Calculated properties

CrPdAs (space group Pnma), (001) surface, 11.3 Å film; HSE06 (remark: doubtful: the result may have an error that comes from the set-up or the analysis); largest local spin magnetic moment μ_spin: 3.632 μB
NpSe3 (space group P21/m), sheet, 2 layers; r²SCAN+D3(BJ); N(E) within ~0.2 eV of E_F: 0.413 states/eV per atom; electron spin polarization in an energy window around E_F: 100 %; largest local spin magnetic moment μ_spin: 3.074 μB
CaBiO3 (space group R-3, No. 148); r2SCAN; elastic stiffness constant C44: 56.88 GPa; Voigt-Reuss-Hill Poisson ratio ν_VRH: 0.291; longitudinal sound velocity v_l (polycrystalline): 5.390 km/s; v_t (polycrystal): 2.925 km/s; Debye temperature from elastic constants: 393.1 K
ordered In0.6Al0.4P0.8As0.2 (space group C2, No. 5); mTASK (remark: doubtful); electron effective mass m*: 0.38 m_0